| compound | system | theory | remark | size of the vacuum-level shift from one face to the other [eV] |
|---|---|---|---|---|
| a free-standing (-111) film of 3 cation layers cut from monoclinic (P21/c) HfO2 | with 4 H2O taken up on each face per 44 Å² cell | r²SCAN on r²SCAN+rVV10 geometries | not checked against measurements; some molecules are loosely bound and turn easily; sensitive to the arrangement of H | 0.00 |